Within transition-state theory on r2SCAN+rVV10, the reaction C2H2N3* + H* → triazole at a full inhibitor layer of 1,2,4-triazole (bound by triazole + OH* → C2H2N3* + H2O; 2.7 per nm²) on OH-terminated amorphous Al2O3 (7.2 OH nm⁻²) (in-plane cell area 1.11 nm²) (remark: this method missed its lab check on layers' densities and losses; one patch of a glass that a learned potential made; the slab has a lower form; with estimated vibrations) is found to have a log10 of the prefactor of the forward reaction in s⁻¹ (250 °C) of 13.7 and a log10 of the rate constant of the forward reaction in s⁻¹ (250 °C) of -8.8.